Calculated properties

Q: What does GGA-PBEsol give for a Ge atom occupying a Co lattice site (Ge_Co) in Heusler MnCo2Si (site fraction 1/16)?
A: The electronic DOS in a window of about ±0.4 eV centered on the Fermi energy is 0.440 states/eV per atom, the DOS spin polarization near EF is 23.56 %, the cell spin magnetic moment is 40.81 μ_B and the largest local spin magnetic moment μ_spin is 3.010 μ_B.

Task: estimate the GGA-PBEsol result for the (010) face of monoclinic Ni3AgSn2Sb [No. 8] (slab thickness = 10.3 Å).
Answer: calculated bandgap energy 0.0 eV

Q: What does r²SCAN give for Sc3AsSe [P21/m]?
A: The cell length a is 7.590 Å, the b is 3.741 Å, the lattice parameter c is 7.705 Å, the crystal density is 4.399 g/cm³, the mean nearest-neighbor separation is 2.693 Å and the β angle of the conventional unit cell is 94.90 °.

Q: What does OFR2 give for a Sb atom occupying a Ge lattice site (Sb_Ge) (3-fold site) in rhombohedral ZrGe2N4 [No. 160] (site fraction 1/8) (remark: doubtful: it includes the strain energy of another functional's geometry)?
A: The substitution energy is 1.4 eV.

Task: estimate the HSE result for an In atom occupying a Zn lattice site (In_Zn) (next to 12 Zn) in cubic TaZn7 [No. 225] (site fraction 1/28).
Answer: substitution energy 0.3 eV

Task: estimate the BLYP result for the (001) face of monoclinic ordered In0.5Al0.5Se [No. 15] (slab thickness = 9.8 Å).
Answer: electron affinity (EA) 3.2 eV

Task: estimate the rev-vdW-DF2 result for Ba4TeSe3S4 [Cm].
Answer: conduction-band effective mass 0.67 m_0

Task: estimate the HSEsol result for the (100) face of tetragonal Pt4Si [No. 129] (slab thickness = 3.9 Å) (remark: doubtful: it includes the strain energy of another functional's geometry).
Answer: surface energy per unit area 2.0 J m-2

Task: estimate the vdW-DF-C09 result for the (101) face of tetragonal CaLaCo4P4 [No. 123] (slab thickness = 3.5 Å).
Answer: electronic DOS in a window of about ±0.2 eV centered on the Fermi energy 0.886 states/eV per atom, DOS spin polarization near EF -25.78 % and largest local spin magnetic moment μ_spin 0.841 μ_B

Task: estimate the PET-OMat-S (machine-learned potential) result for a neutral Al vacancy (V_Al) (site 2 of 3) in tetragonal RuCo2Ni3Al6 [No. 107] (24 atoms per supercell, pure elements as reference).
Answer: defect formation enthalpy ΔHf 2.7 eV

Q: What does HSE give for the (101) face of tetragonal ordered Rb2S0.5Se0.5 [No. 123] (slab thickness = 18.0 Å)?
A: The surface energy per unit area is 0.1 J m-2.

Task: estimate the r²SCAN result for an Al atom occupying a Zn lattice site (Al_Zn) in orthorhombic Zn2MnPN4 [No. 42] (site fraction 1/8).
Answer: substitution energy -2.9 eV